| Compound | System | Theory | Remark | Momentum transfer cross-section σ_mt at a collision energy of 100 eV [Å²] | Momentum transfer cross-section σ_mt at a collision energy of 300 eV [Å²] |
|---|---|---|---|---|---|
| isolated neutral Os–Tl diatomic system | lowest electronic state obtained, classical binary collision, repulsive part of the potential only, energy in the centre-of-mass frame | scalar-relativistic CCSD(T) | not checked against measurements; less sure, as one determinant describes the pair poorly | 5.98 | 3.93 |